First-principles data

| formula | symmetry | theory | m$_{h}$* (harmonic average over directions) [m_e] |
|---|---|---|---|
| CdZn$_{4}$S$_{4}$Te | R3m | AM05 | 0.280 |